Simulation summary

Task: estimate the DFT-HSE06 result for Li on Al's site next to Sc on Al's site in wurtzite AlN (P63mc) (charge -1, spin 1/2, about Cs symmetry, nucleus: N with 3 Al at 1.84 to 1.89 Å, 1 Li at 1.98 Å and 1 Sc at 2.78 Å, 3.35 Å from the atom with the most spin).
Answer: isotropic part of the nitrogen-14 hyperfine tensor 2.39 MHz, axial part b of the ¹⁴N hyperfine interaction (A∥ = a_iso + 2b) 1.38 MHz, ¹⁴N NQCC 1.03 MHz, quadrupolar asymmetry parameter ηQ 0.82, ∫(ρ↑ − ρ↓) dV over the atom's Voronoi cell 0.025 electrons and s-orbital spin population in the atom's PAW sphere 0.001 electrons